Computed values

Q: What does HSE06+D3 give for GeSeS in P21/c ((2,2) superlattice)?
A: The average bond length from S to its 2 closest atoms is 2.225 Å and the average bond length from Se to its 2 closest atoms is 2.357 Å.